First-principles data

Task: estimate the PBEsol result for CsKPt$_{4}$Se$_{6}$ (cesium potassium platinum selenide) (R3m, #160).
Answer: hole mass (harmonic mean over directions) 1.006 m_e, shear modulus (Hill average) 13.59 GPa, Young's modulus (Hill average) 34.97 GPa, highest zone-centre vibration of the computed cell 230.8 cm⁻¹, energy of mixing from CsPt2Se3 and KPt2Se3 in the R-3m structure 5.127 meV/atom and Poisson's ratio (Hill average) 0.286

Task: estimate the PBE result for the Mo$_{Nb}$ defect in ordered Ta$_{0.5}$Nb$_{0.5}$C (R-3m, #166) (on 1 of 7 sublattice sites).
Answer: lattice constant a 3.164 Å, lattice constant c 15.49 Å, mean distance from the doped site to its 6 nearest neighbours 2.253 Å and change in volume per atom -0.514 %

Task: estimate the PBE result for GeSi5 (P3m1).
Answer: calculated widest gap near the Fermi level 0.387 eV and calculated gap between filled and empty levels 0.387 eV

Task: estimate the PET-OMAD-S (machine-learned potential) result for In3GaN4 (R3m).
Answer: volume 14.5 Å³ per atom

Task: estimate the LDA (VWN) result for a (110)-oriented surface of Pt-Ni-Al compound PtNiAl$_{2}$ (Pmmm, #47) (t$_{film}$ = 6.4 Å) (remark: doubtful: it includes the strain energy of another functional's geometry).
Answer: surface energy 1.61 J/m²

Task: estimate the PBEsol result for ordered Zr$_{0.5}$Ti$_{0.5}$O$_{2}$ (Pmma, #51).
Answer: lattice constant a 3.893 Å, lattice constant b 3.879 Å and lattice constant c 10.15 Å

Q: What does PET-OMAD-S (machine-learned potential) give for Pb1 S1 Sn1 Te1 (R3m, #160)?
A: The lowest optical phonon at the zone centre (negative if imaginary) is 42.93 cm⁻¹.

Task: estimate the PBEsol result for a (001)-oriented surface of ε-FeSi (t$_{film}$ = 8.8 Å).
Answer: largest spin moment on one atom 1.552 μB

Task: estimate the r2SCAN result for ordered Sn$_{0.5}$Ge$_{0.25}$Si$_{0.25}$ (P3m1, #156).
Answer: lattice constant a 4.251 Å, lattice constant c 7.149 Å, density 5.019 g/cm³, mean distance to the nearest neighbour 2.588 Å and shortest distance between two atoms other than H 2.549 Å

Task: estimate the PET-OMat-S (machine-learned potential) result for As1 Cs3 I9 Sb1 (P3m1, #156).
Answer: formation energy -1.00 eV per atom

Q: What does LDA give for a (110)-oriented surface of chalcopyrite AgGaS$_{2}$ (I-42d, #122) (t$_{film}$ = 6.0 Å)?
A: The electron affinity is 4.37 eV.

Task: estimate the PBE+D3(BJ) result for a neutral Sb-on-Se antisite (6-fold site) in BiSb3Se2Te4 (Cm) (30-atom cell).
Answer: mean outward shift of the defect site's first shell of neighbours 0.036 Å and largest shift of a host atom 0.096 Å

Q: What does LDA give for a (11-20) film of InGaAlAs3 (about 8 Å thick (on the ordered crystal's own axes), with Sb for the outermost As)?
A: The ionization energy is 5.14 eV.

Task: estimate the LDA result for a two-dimensional (2D) nanosheet of 1T-HfS$_{2}$ (P-3m1, #164) (layer count 1).
Answer: calculated smallest direct gap 1.986 eV

Task: estimate the bond-order (force field) result for a (110)-oriented surface of zinc-blende CdTe (F-43m, #216) (t$_{film}$ = 6.9 Å).
Answer: surface energy 0.57 J/m²

Q: What does r2SCAN give for S substituting for N (site 3 of 4) in Ge3N4 (P31c) (1 in 16)?
A: The net spin moment of the cell is 1 μB and the largest spin moment on one atom is 0.136 μB.

Q: What does LDA give for a (001)-oriented surface of ZnSnO$_{3}$ (zinc tin oxide) (C2/m, #12) (t$_{film}$ = 17.4 Å)?
A: The mean distance to the nearest neighbour is 1.933 Å, the distance between the film's outermost nuclei is 16.27 Å and the shortest distance between two atoms is 1.853 Å.

Q: What does HSE06 give for a (11-20)-oriented surface of ordered Ga$_{0.5}$Al$_{0.5}$N (R3m, #160) (t$_{film}$ = 9.4 Å)?
A: The electron affinity is 3.04 eV.

Q: What does PBEsol give for HfC (hafnium carbide) (P6$_{3}$mc, #186)?
A: The volume is 14.2 Å³ per atom.

Q: What does PBEsol give for a (100)-oriented surface of TaZrN (tantalum zirconium nitride) (P4/nmm, #129) (t$_{film}$ = 7.7 Å)?
A: The calculated band gap is 0.00 eV.

Task: estimate the vdW-DF result for InGaPSb (Cm).
Answer: calculated band gap 0.00 eV

Q: What does optB88-vdW give for a sheet of WSSe (P-3m1) (1 layer) (remark: doubtful)?
A: The hole mass (harmonic mean over directions) is 0.505 m_e.

Q: What does PBEsol give for a neutral P-on-As antisite in CrPAs (C2/m) (36-atom cell)?
A: The mean outward shift of the defect site's first shell of neighbours is -0.027 Å and the largest shift of a host atom is 0.045 Å.

Task: estimate the rVV10 result for C1 Ge1 Si1 (Imm2, #44).
Answer: calculated band gap 0.00 eV